Calculated properties

Within hybrid DFT (HSE06), NbW3 (Immm) (at 8 GPa) is found to have a D(E) averaged from about 0.2 eV below to about 0.2 eV above E<sub>F</sub> of 0.297 states/eV per atom and an average v<sub>F</sub> of 9.317 10⁵ m/s. Ti3Co (P63/mmc) was studied in HSE12s (remark: doubtful: it relaxed to a cell whose proportions differ from the given one's by over 8%), where its D(E) averaged from about 0.2 eV below to about 0.2 eV above E<sub>F</sub> equals 0.936 states/eV per atom. Ir2 Sc1 Zr1 (P4/mmm) was studied in hybrid DFT (HSE06), where its D(E) averaged from about 0.2 eV below to about 0.2 eV above E<sub>F</sub> equals 0.318 states/eV per atom, its average v<sub>F</sub> equals 6.658 10⁵ m/s, its arithmetic mean of the Voigt and Reuss shear moduli equals 80.73 GPa, its aggregate Young's modulus Y (VRH) equals 210.9 GPa, its elastic stiffness constant C<sub>11</sub> equals 297.9 GPa and its elastic stiffness constant C<sub>12</sub> equals 94.87 GPa. Ta3Mo2 (I4/mmm) was studied in mBEEF, where its D(E) averaged from about 0.2 eV below to about 0.2 eV above E<sub>F</sub> equals 0.825 states/eV per atom. Ag2 Co1 Sn1 Te4 (I-42m) was studied in DFT (r2SCAN) (remark: not the ground state), where its D(E) averaged from about 0.2 eV below to about 0.2 eV above E<sub>F</sub> equals 0.169 states/eV per atom, its spin polarisation near the Fermi level equals -20.07 % and its maximum local spin moment equals 2.308 μB. Ag1 In2 Ni1 Pd1 (P3m1) (at a pressure of 4 GPa) was studied in vdW-DF3-opt1, where its D(E) averaged from about 0.2 eV below to about 0.2 eV above E<sub>F</sub> equals 0.511 states/eV per atom. Within hybrid DFT (HSE06), P2 Ru2 Ti1 (I4/mmm) is found to have a D(E) averaged from about 0.2 eV below to about 0.2 eV above E<sub>F</sub> of 0.397 states/eV per atom. Lu1 P2 Ta1 (P6<sub>3</sub>/mmc) was studied in HISS, where its D(E) averaged from about 0.2 eV below to about 0.2 eV above E<sub>F</sub> equals 0.039 states/eV per atom. Within DFT (LDA), SnIrF6 (R-3) is found to have a D(E) averaged from about 0.2 eV below to about 0.2 eV above E<sub>F</sub> of 0.825 states/eV per atom. Within DFT (r2SCAN), Mo1 S1 Te1 (C2/m) (with the lattice vectors of HfSTe) is found to have a D(E) averaged from about 0.2 eV below to about 0.2 eV above E<sub>F</sub> of 0.745 states/eV per atom, a spin polarisation near the Fermi level of 84.34 % and a maximum local spin moment of 1.952 μB. Within optB88-vdW, tungsten hemiboride (I4/mcm) (-1.5% isotropic strain within the (110) plane) is found to have a D(E) averaged from about 0.2 eV below to about 0.2 eV above E<sub>F</sub> of 0.571 states/eV per atom. Al3 Ni5 (Cmmm) (-1% isotropic strain within the (100) plane) was studied in OFR2, where its D(E) averaged from about 0.2 eV below to about 0.2 eV above E<sub>F</sub> equals 0.449 states/eV per atom, its elastic strain energy equals 1.562 meV per atom and its avg. in-plane stress (+ = tension) equals -2.057 GPa. Within vdW-DF-cx+SOC, Fe2 Rh1 Ta1 (I4/mmm) is found to have a D(E) averaged from about 0.2 eV below to about 0.2 eV above E<sub>F</sub> of 1.041 states/eV per atom, a maximum local spin moment of 2.147 μB and a largest magnitude of the atomic orbital moment μ<sub>L</sub> of 0.055 μB. Within hybrid DFT (HSE06), In1 N2 S1 Zr4 (P-6m2) is found to have a D(E) averaged from about 0.2 eV below to about 0.2 eV above E<sub>F</sub> of 0.342 states/eV per atom. Within DFT-PBEsol, CuAlBi (P63mc) is found to have a D(E) averaged from about 0.2 eV below to about 0.2 eV above E<sub>F</sub> of 0.409 states/eV per atom, an arithmetic mean of the Voigt and Reuss shear moduli of 18.69 GPa, an aggregate Young's modulus Y (VRH) of 51.27 GPa, an elastic stiffness constant C<sub>11</sub> of 98.53 GPa, an elastic stiffness constant C<sub>12</sub> of 49.69 GPa and an elastic stiffness constant C<sub>13</sub> of 53.02 GPa. Within TM, C1 Si2 Sn5 (P3m1) is found to have a D(E) averaged from about 0.2 eV below to about 0.2 eV above E<sub>F</sub> of 0.285 states/eV per atom.